formula & space group & system & functional & remark & result & experiment \\
\hline
W2ReO9 & Cmmm & - & DFT (LDA) & - & V/N 13.4 Å³ per atom & - \\
Hf$_{2}$SrBaO$_{6}$ & P4/mmm, No. 123 & - & HSE06@PBE & - & computed electronic band gap 5.41 eV & - \\
LaHfNO2 & Pmma & - & DFT (PBEsol) & - & electron band mass 0.51 m_e & - \\
NbTa2Si6 & C2/m & - & DFT (r2SCAN) & doubtful: it includes the strain energy of another functional's geometry & enthalpy of formation -0.39 eV/atom & - \\
SiBr$_{3}$ & C2/m, No. 12 & strained +1.12% in shear between [100] and [010] & rev-vdW-DF2 & without LO-TO splitting & highest optical phonon frequency at Γ 533 1/cm & - \\
Hf2NbCN2 & Imm2 & - & DFT (PBEsol) & - & near-Fermi-level density of states (DOS, window half-width ≈ 0.2 eV) 0.308 states/eV per atom & - \\
Al$_{2}$Fe$_{2}$BaO$_{7}$ & C2/c, No. 15 & - & DFT (r2SCAN) & - & maximum local spin moment 3.940 μ_B & - \\
TaCr$_{3}$CN$_{3}$ & P3m1, No. 156 & - & DFT (PBEsol) & - & lowest optical phonon frequency at Γ (imaginary shown as negative) 148.4 1/cm & - \\
tetragonal NbKO$_{3}$ & - & under uniaxial strain of -1.5% in the [110] direction & DFT (r2SCAN) & doubtful & electron band mass 0.44 m_e & - \\
naquite (FeSi) & - & under uniaxial strain of +0.8% in the [001] direction & DFT (PBE) & - & V/N 11.0 Å³ per atom & - \\
bcc Fe & - & - & DFT (LDA) & - & bulk modulus B 258 GPa & bulk modulus 170 GPa (isothermal) \\
beta-Ti & - & - & DFT (PBE) & doubtful: the cell is unstable against strain in DFT & second-order elastic constant C$_{11}$ 93.19 GPa; second-order elastic constant C$_{12}$ 112.8 GPa; second-order elastic constant C$_{44}$ 39.89 GPa & - \\